Simulation summary

formula	symmetry	method	result
C15H12BrClN2O3	Cc, no. 9	r2SCAN+rVV10 shifted to the HSE06 gap	refractive index at 589 nm (at 16° from a) 1.61; refractive index at 589 nm (at 21° from c) 2.02; refractive index at 589 nm (along b) 2.27
CmBr3	Cmcm, no. 63	r2SCAN+rVV10 shifted to the HSE06 gap	refractive index at 589 nm (along a) 2.18; refractive index at 589 nm (along b) 2.06; refractive index at 589 nm (along c) 2.14
C12H32Cl2CuN4O8	P-1, no. 2	r2SCAN+rVV10 shifted to the HSE06 gap	refractive index at 589 nm (at 8° from a) 1.57; refractive index at 589 nm (at 34° from b) 1.59; refractive index at 589 nm (nearly perpendicular to the ab plane) 1.63
TlInP2Se6	P-1, no. 2	r2SCAN+rVV10 shifted to the HSE06 gap	refractive index at 589 nm (at 22° from b) 2.83; refractive index at 589 nm (at 8° from a) 3.19; refractive index at 589 nm (at 29° from c) 3.33
K2CeCl6	C2/m, no. 12	r2SCAN+rVV10 shifted to the HSE06 gap	refractive index at 589 nm (along b) 1.81; refractive index at 589 nm (at 14° from a) 1.82; refractive index at 589 nm (at 49° from c) 1.82
Cu2CdGeTeS3	Cm, no. 8	r2SCAN shifted to the HSE06 gap	refractive index at 589 nm (along b) 3.10; refractive index at 589 nm (along a) 3.24; refractive index at 589 nm (perpendicular to the ab plane) 3.42
Ba3La2UN6	C2/m, no. 12	r2SCAN shifted to the HSE06 gap	refractive index at 589 nm (at 14° from c) 2.92; refractive index at 589 nm (at 32° from a) 2.99; refractive index at 589 nm (along b) 3.02
C16H10AgClN4O6	P-1	r2SCAN+rVV10 shifted to the HSE06 gap	refractive index at 589 nm (at 42° from a) 1.54; refractive index at 589 nm (at 24° from c) 1.90; refractive index at 589 nm (at 50° from a) 2.25